CoPd₂NiGe₄ (cobalt palladium nickel germanide) [Pm], ε_[001] = +1.5%, uniaxial / DFT (LDA) / first-shell Ni bond distance (max.): 2.886 Å / mean lateral strain ε_lat: -0.531 %
trigonal K₂GeF₆, +1% [0001] uniaxial strain, lateral dimensions fixed / DFT-PBEsol / static dielectric constant: 8.0